formula & space group & method & ΔE vs. Pna21 order [meV/atom] \\
\hline
orthorhombic silver indium ditelluride (AgInTe$_{2}$) & Pca2$_{1}$ & r2SCAN meta-GGA & 59.66 \\